We ran B3LYP-D3(BJ) on N,N,N′,N′,N′′,N′′,1-heptamethylsilanetriamine at 250 °C and found that its E_saddle (oxide) is 0.36 eV and its reaction energy ΔE on oxide is -0.87 eV.